Relaxed structures from a DFT study of a Si vacancy near the interface of nitrided SiO2 on the polar faces of 4H-SiC

They can include metastable forms and reference structures, such as a clean host or a free molecule. Learned potentials proposed many of the starting structures, and made any amorphous part.

A periodic cell (C166H6N26O124Si243, charge +2), relaxed in HSE06:
565
Lattice="10.6704 11.089 0 -11.524 11.089 0 -0.4669 -0.38 26.8402" pbc="T T T"
C -3.534 11.795 0.566
C 7.563 11.796 0.567
C 3.29 7.299 0.703
C 0.204 7.953 0.689
C -9.49 13.157 0.734
C 1.605 13.158 0.734
C 2.859 18.388 0.715
C -0.222 19.041 0.705
C -0.966 2.945 0.822
C -4.761 6.524 0.767
C -1.393 14.035 0.825
C -5.184 17.612 0.768
C 1.216 5.067 0.885
N -2.726 8.796 0.915
N 8.378 8.795 0.923
N -5.694 9.575 0.905
N 5.41 9.576 0.898
N -0.552 10.979 0.924
N 10.547 10.977 0.933
C 0.787 16.156 0.895
N -1.851 5.831 1.034
N -8.646 10.257 0.979
N 2.453 10.259 0.967
N -6.516 12.472 0.96
N 4.582 12.475 0.956
N -4.426 14.702 1.005
N 6.668 14.704 0.999
N -7.327 15.38 1.004
N 3.765 15.382 1.005
N -2.274 16.92 1.042
Si -6.073 7.862 1.306
Si 5.029 7.863 1.3
Si 1.993 8.559 1.341
Si -1.052 9.297 1.31
Si -3.995 10.017 1.278
Si 7.106 10.017 1.278
Si -1.793 12.231 1.329
Si 9.304 12.231 1.329
Si -1.474 20.385 1.323
Si 0.767 3.339 1.44
Si -2.323 4.143 1.449
Si 2.948 5.526 1.44
Si -3.053 7.085 1.418
Si -6.958 10.766 1.393
Si 4.141 10.768 1.385
Si -9.944 11.422 1.383
Si 1.152 11.423 1.377
Si -4.839 12.997 1.374
Si 6.257 12.999 1.371
Si -7.762 13.685 1.385
Si 3.333 13.686 1.385
Si 0.34 14.428 1.446
Si -3.475 18.173 1.425
Si 1.563 19.647 1.358
Si -0.161 6.259 1.477
Si -2.745 15.231 1.456
Si -5.678 15.873 1.458
Si 5.414 15.875 1.456
Si 2.518 16.615 1.45
Si -0.587 17.346 1.493
C -6.108 7.783 3.223
C 4.995 7.784 3.215
C 1.992 8.508 3.24
C -0.973 9.249 3.223
C -3.972 10.039 3.209
C 7.132 10.039 3.208
C -1.842 12.231 3.234
C 9.259 12.23 3.236
C -1.393 20.339 3.241
C 0.746 3.344 3.31
C -2.268 4.095 3.317
C 2.884 5.576 3.309
C -0.121 6.301 3.329
C -3.123 7.066 3.294
C -6.959 10.743 3.282
C 4.143 10.743 3.271
C -9.944 11.481 3.278
C 1.151 11.477 3.268
C -4.815 12.953 3.27
C 6.286 12.953 3.265
C -7.811 13.69 3.284
C 3.286 13.689 3.282
C 0.32 14.431 3.315
C -2.691 15.184 3.324
C -5.666 15.926 3.326
C 5.427 15.926 3.322
C 2.453 16.664 3.32
C -0.546 17.387 3.347
C -3.543 18.156 3.302
C 1.562 19.599 3.261
Si 0.3 1.616 3.896
Si 2.455 3.843 3.917
Si -0.554 4.575 3.92
Si -3.543 5.338 3.929
Si 4.586 6.076 3.912
Si 1.59 6.8 3.909
Si -1.412 7.551 3.907
Si -4.402 8.307 3.871
Si 6.7 8.308 3.872
Si -7.391 9.015 3.884
Si 3.709 9.016 3.871
Si 0.72 9.749 3.88
Si -2.262 10.496 3.857
Si 8.84 10.496 3.862
Si -5.252 11.237 3.899
Si 5.85 11.238 3.892
Si -8.238 11.972 3.912
Si 2.86 11.967 3.905
Si -0.128 12.702 3.897
Si -3.117 13.449 3.905
Si 7.983 13.448 3.904
Si -6.099 14.188 3.915
Si 5.001 14.186 3.911
Si 2.027 14.927 3.929
Si -0.975 15.657 3.938
Si -3.964 16.428 3.935
Si 4.155 17.161 3.92
Si 1.163 17.888 3.93
Si -1.832 18.639 3.925
Si 0.297 20.846 3.901
C 0.301 1.627 5.796
C 2.446 3.853 5.804
C -0.557 4.59 5.798
C -3.544 5.334 5.809
C 4.585 6.078 5.799
C 1.586 6.806 5.799
C -1.417 7.553 5.793
C -4.408 8.292 5.781
C 6.699 8.293 5.782
C -7.391 9.015 5.797
C 3.711 9.014 5.781
C 0.723 9.746 5.779
C -2.269 10.49 5.765
C 8.841 10.488 5.773
C -5.261 11.235 5.808
C 5.852 11.233 5.794
C -8.236 11.981 5.817
C 2.863 11.971 5.8
C -0.13 12.704 5.791
C -3.117 13.448 5.8
C 7.993 13.442 5.804
C -6.099 14.195 5.813
C 5.009 14.188 5.802
C 2.021 14.932 5.814
C -0.974 15.666 5.819
C -3.962 16.425 5.818
C 4.151 17.161 5.808
C 1.161 17.897 5.825
C -1.829 18.643 5.817
C 0.306 20.857 5.817
Si 0.729 3.364 6.38
Si -2.268 4.095 6.396
Si 2.88 5.586 6.4
Si -0.134 6.326 6.392
Si -3.122 7.06 6.414
Si -6.105 7.791 6.422
Si 4.997 7.798 6.416
Si 2.007 8.527 6.418
Si -0.985 9.271 6.409
Si -3.975 10.005 6.41
Si 7.131 10.007 6.409
Si -6.97 10.736 6.43
Si 4.142 10.737 6.414
Si -9.939 11.502 6.425
Si 1.153 11.467 6.401
Si -1.837 12.206 6.397
Si 9.273 12.198 6.405
Si -4.822 12.958 6.42
Si 6.284 12.952 6.42
Si -7.809 13.709 6.421
Si 3.303 13.696 6.416
Si 0.31 14.429 6.415
Si -2.69 15.18 6.411
Si -5.668 15.929 6.418
Si 5.424 15.919 6.422
Si 2.449 16.661 6.423
Si -0.553 17.4 6.419
Si -3.541 18.152 6.423
Si 1.58 19.62 6.442
Si -1.401 20.364 6.43
C -1.379 1.093 8.304
C 0.704 3.403 8.259
C -2.277 4.1 8.269
C -5.25 4.826 8.313
C 2.886 5.588 8.28
C -0.143 6.342 8.268
C -3.121 7.053 8.309
C -6.11 7.784 8.317
C 5 7.791 8.311
C 2.006 8.525 8.319
C -0.987 9.275 8.305
C -3.985 10 8.309
C 7.138 10.001 8.307
C 4.145 10.733 8.314
C -9.929 11.539 8.349
C 1.156 11.459 8.283
C -1.842 12.198 8.279
C -4.831 12.959 8.315
C 6.293 12.95 8.312
C -7.81 13.725 8.329
C 3.313 13.697 8.297
C 0.311 14.427 8.301
C -2.696 15.181 8.287
C -5.667 15.928 8.311
C 2.45 16.662 8.306
C -0.558 17.398 8.299
C -3.531 18.146 8.322
C -1.385 20.368 8.34
C -9.099 8.54 8.356
C -6.99 10.735 8.354
Si -1.02 2.849 8.831
Si 1.161 5.156 8.845
Si 1.989 2.204 8.929
Si -3.967 3.596 8.924
Si 4.155 4.364 8.924
Si -1.83 5.816 8.913
Si -4.826 6.55 8.939
Si 6.281 6.564 8.938
Si 3.294 7.303 8.945
Si 0.288 8.045 8.94
Si -2.691 8.779 8.934
Si -5.691 9.498 8.947
Si 5.428 9.506 8.944
Si -0.545 10.991 8.934
Si -3.544 11.72 8.929
Si 7.577 11.717 8.934
Si -6.54 12.466 8.924
Si 4.58 12.458 8.938
Si 1.615 13.168 8.888
Si -1.43 13.927 8.867
Si -4.392 14.689 8.929
Si 3.72 15.421 8.949
Si 0.74 16.182 8.894
Si -2.253 16.894 8.934
Si -3.101 19.873 8.94
Si -7.81 7.29 8.957
Si 2.433 10.245 8.952
Si -8.72 10.273 8.993
Si -11.584 10.988 8.978
Si -0.136 19.101 8.959
C -0.968 2.812 10.673
C 1.188 5.137 10.701
C 1.634 13.148 10.749
C -1.437 13.915 10.717
C -3.937 3.589 10.816
C 4.153 4.359 10.835
C -1.813 5.794 10.813
C -4.82 6.542 10.836
C 0.279 8.024 10.849
C -2.696 8.779 10.829
C -5.735 9.49 10.846
C 5.433 9.488 10.845
C -0.536 10.99 10.841
C -3.55 11.716 10.828
C 7.631 11.707 10.83
C -6.575 12.445 10.817
C 4.595 12.451 10.833
C -4.389 14.681 10.827
C 0.745 16.184 10.757
C -2.249 16.878 10.838
C -5.236 17.644 10.836
C -3.082 19.882 10.836
C -7.819 7.283 10.866
C 3.292 7.284 10.852
C 2.433 10.23 10.864
C 3.731 15.418 10.858
C -0.149 19.076 10.87
Si 0.792 3.348 10.965
C -8.865 10.346 10.974
C -11.378 10.998 10.961
Si 0.314 14.407 11.145
Si -1.314 1.129 11.449
Si -2.21 4.052 11.403
Si -3.102 7.04 11.424
Si -1.815 12.225 11.44
Si -4.814 12.96 11.436
Si 6.309 12.953 11.436
Si -2.651 15.139 11.439
Si -3.516 18.133 11.439
Si -5.217 4.813 11.475
Si 2.848 5.571 11.475
Si -0.114 6.282 11.46
Si -6.108 7.742 11.497
Si 4.996 7.76 11.491
Si 1.987 8.501 11.48
Si -0.986 9.28 11.475
Si -3.999 9.994 11.451
Si 7.135 10 11.458
Si -7.01 10.722 11.483
Si 4.151 10.726 11.461
Si 1.169 11.479 11.505
Si 3.295 13.682 11.462
Si -7.667 13.762 11.474
Si -5.627 15.927 11.48
Si 2.42 16.616 11.499
Si -0.546 17.328 11.502
Si 1.528 19.525 11.519
Si -1.386 20.316 11.509
C -10.028 11.011 11.661
C 0.854 3.222 12.696
C 0.313 14.396 12.868
C -9.926 11.381 13.183
C -1.351 1.142 13.319
C -2.155 4.013 13.307
C -3.082 7.035 13.286
C -3.991 9.987 13.332
C 7.119 9.994 13.339
C -6.948 10.668 13.336
C 4.149 10.698 13.349
C -1.795 12.24 13.339
C -4.841 12.951 13.295
C 6.282 12.957 13.302
C -7.836 13.659 13.305
C -3.523 18.13 13.299
C -5.165 4.809 13.386
C 2.836 5.478 13.401
C -0.101 6.207 13.401
C -6.117 7.694 13.414
C 4.974 7.708 13.408
C -9.121 8.431 13.377
C 1.974 8.465 13.361
C -0.982 9.292 13.385
C 3.276 13.684 13.368
C -2.618 15.117 13.354
C -5.613 15.904 13.387
C 2.41 16.565 13.432
C -1.417 20.362 13.389
C 1.173 11.488 13.492
C -0.55 17.314 13.452
Si 0.392 1.765 13.722
Si 2.239 3.702 13.804
Si -0.322 4.315 13.758
Si -2.669 2.337 13.913
Si -3.399 5.304 13.902
Si -1.404 7.551 13.945
Si -7.4 8.94 13.932
Si 3.688 8.97 13.924
Si -2.299 10.534 13.95
Si 8.805 10.531 13.946
Si -5.266 11.225 13.936
Si 5.839 11.239 13.945
Si -8.191 11.912 13.889
Si -0.061 12.906 13.894
Si -3.113 13.425 13.923
Si 1.794 14.797 13.883
Si -0.794 15.441 13.903
Si -3.848 16.403 13.925
Si 4.557 5.95 14.048
Si -4.382 8.236 13.964
Si 6.703 8.25 13.97
Si -10.386 9.647 14.045
Si 2.919 11.962 14.005
Si -6.078 14.198 13.981
Si 5.013 14.198 13.99
Si -1.85 18.633 13.97
Si -6.526 5.93 14.056
Si 1.577 6.71 14.072
Si 0.725 9.722 14.067
Si 1.149 17.774 14.104
C 0.778 3.202 15.024
C 0.314 14.365 15.183
H -4.365 8.234 15.443
H 6.717 8.246 15.448
O -2.676 2.176 15.547
O -3.092 5.405 15.508
O -7.614 8.93 15.545
O 3.493 8.92 15.542
O -7.965 12.036 15.519
O -3.551 16.53 15.531
O -2.598 10.729 15.573
O 8.565 10.732 15.57
O 3.23 12.046 15.623
O -3.179 13.265 15.555
O 4.544 5.656 15.681
N -1.566 7.735 15.653
N -5.277 11.489 15.666
N 5.891 11.497 15.681
N -6.218 14.167 15.722
N 4.966 14.18 15.746
O 4.134 16.741 15.689
N -2.02 18.857 15.671
N 1.647 6.765 15.843
N 0.748 9.395 15.803
N 0.309 20.518 15.783
N 1.211 17.879 15.871
H 0.72 3.176 16.109
Si -3.653 11.833 16.189
Si 7.51 11.84 16.189
Si -6.553 12.522 16.244
Si -8.968 8.435 16.293
Si 2.141 8.409 16.281
Si 4.643 12.545 16.292
H 0.3 14.336 16.271
Si -2.069 6.271 16.416
Si -2.533 17.4 16.441
O -0.693 5.397 16.665
Si -0.603 8.742 16.689
Si -6.53 15.569 16.731
Si 4.603 15.568 16.737
O -1.158 16.534 16.703
Si -1.05 19.867 16.692
Si 0.635 6.224 17.174
Si 0.186 17.344 17.193
O -4.958 5.172 17.699
O -2.842 6.721 17.728
O 0.039 7.645 17.705
O -5.402 16.243 17.687
O -3.317 17.852 17.744
O -0.384 18.783 17.705
O 2.593 8.385 17.805
O -8.529 8.478 17.815
O -1.292 9.673 17.809
O 7.502 11.949 17.764
O -3.671 11.957 17.76
O -6.73 12.561 17.848
O -7.611 15.004 17.833
O 3.512 15.002 17.833
O -1.738 20.788 17.818
O 4.492 12.596 17.903
Si -4.194 6.337 18.516
Si -4.658 17.415 18.524
O 1.171 5.633 18.605
O 0.73 16.752 18.616
O 5.943 7.643 18.701
O -5.096 7.674 18.681
Si -7.562 13.653 18.747
O 0.278 0.642 18.835
O -0.166 11.745 18.823
Si 3.572 13.655 18.751
O 2.088 13.052 18.922
O -9.051 13.092 18.981
Si -1.083 10.458 19.206
Si -1.511 21.551 19.226
Si 2.457 8.839 19.336
O -5.096 10.335 19.31
O 6.028 10.315 19.284
O 2.042 10.398 19.321
Si 7.192 11.448 19.263
Si -3.917 11.451 19.267
Si -8.631 8.865 19.368
O -9.012 10.435 19.419
Si 1.288 11.815 19.542
Si -9.818 11.831 19.596
Si -5.555 8.824 19.731
Si 5.524 8.825 19.732
O -2.543 10.786 19.731
O 8.564 10.804 19.772
O -3.642 5.802 19.925
O -4.081 16.87 19.919
Si 0.687 6.356 20.024
O -7.145 8.738 19.965
O 3.934 8.778 19.969
Si 0.252 17.468 20.04
O -0.946 6.179 20.115
O 1.42 7.823 20.068
O -4.093 12.794 20.138
O 6.982 12.788 20.13
O -1.383 17.292 20.117
O 0.996 18.93 20.078
O -6.894 13.828 20.196
O 4.173 13.853 20.225
O -0.384 9.824 20.561
O -0.805 20.904 20.57
Si -2.284 5.486 20.748
O -2.176 3.858 20.836
Si -2.718 16.588 20.75
O -2.596 14.962 20.856
O -4.872 8.461 21.137
O 6.198 8.46 21.142
O 1.014 11.946 21.144
O -10.135 11.966 21.188
Si -3.187 2.684 21.326
Si -3.61 13.785 21.335
O 1.2 5.66 21.397
O 0.76 16.766 21.408
Si -6.401 13.686 21.73
Si 4.694 13.69 21.744
Si -10.9 10.679 21.845
Si 0.212 10.693 21.823
O -4.989 14.468 21.864
O 6.114 14.46 21.871
O -2.522 6.079 22.222
O -3.463 10.413 22.154
O 7.597 10.412 22.16
O -6.078 12.159 22.175
O 5.011 12.158 22.179
O -2.958 17.199 22.215
O -2.463 1.823 22.494
Si -4.465 9.203 22.495
Si 6.599 9.201 22.504
O -2.9 12.927 22.51
O -7.542 14.207 22.731
O -0.587 0.038 22.786
O -9.84 9.923 22.809
O 1.252 9.931 22.805
O -0.99 11.183 22.759
O 3.567 14.21 22.759
Si 1.298 5.775 23.001
Si -2.548 11.425 23.004
Si 8.529 11.409 23.006
Si 0.868 16.869 23.013
O -5.744 9.812 23.263
O 5.323 9.81 23.274
O -3.731 8.142 23.416
O 7.336 8.144 23.429
O 1.842 4.364 23.534
Si -3.358 6.588 23.486
O 2.344 6.913 23.459
Si -6.226 11.318 23.549
O 1.414 15.455 23.533
Si -3.789 17.686 23.491
O 1.916 18.004 23.471
Si 4.856 11.323 23.556
O -4.699 5.705 23.687
O -5.116 16.783 23.691
O -0.088 6.11 23.752
O -0.515 17.203 23.765
O -7.786 11.29 23.881
O 3.297 11.303 23.89
Si 3.193 3.657 24.025
Si 2.764 14.753 24.039
Si -9.059 10.36 24.167
Si 2.029 10.363 24.166
O -2.898 11.107 24.57
O 8.18 11.099 24.572
O -6.514 7.321 24.704
O 4.585 7.311 24.693
O 4.206 4.672 24.771
Si -5.805 5.868 24.84
Si 5.295 5.859 24.838
O -2.454 6.527 24.804
Si -8.109 7.526 24.809
Si 2.99 7.524 24.796
O -5.377 11.951 24.797
O 5.71 11.955 24.802
O 3.769 15.777 24.784
O -2.879 17.632 24.805
O -8.545 9.055 24.942
O 2.552 9.053 24.93
Si -0.968 6.048 25.105
O -10.003 11.231 25.139
O 1.085 11.232 25.141
O -8.868 13.628 25.067
O 2.224 13.635 25.077
Si -1.398 17.144 25.117
O -0.043 2.17 25.237
O -0.473 13.266 25.238
O -2.816 2.361 25.37
O -3.244 13.453 25.375
O -1.115 4.473 25.495
Si -3.914 11.954 25.522
Si 7.174 11.954 25.524
O -1.55 15.568 25.502
Si 1.436 1.662 25.69
Si 1.005 12.753 25.692
Si -1.357 2.913 25.841
Si -1.786 14.007 25.846
O 2.544 6.718 26.142
O -0.3 7.143 26.14
O -4.992 5.875 26.23
O -5.42 16.958 26.231
O 2.111 17.811 26.155
O -0.729 18.234 26.155
H 0.789 4.69 26.636
H 0.358 15.785 26.645
